Simulation summary

tetragonal SnHf3O8 (space group #121) by PBEsol -> lowest optical phonon at the zone centre (negative if imaginary) 54.25 cm⁻¹